1. Al3CNP2Si (Pm), Pm-ordered, unlike-pair fraction 46%: HSE06 hybrid DFT energy difference ΔE with respect to the Pm arrangement having 62% dissimilar-atom pairs 98.92 meV atom⁻¹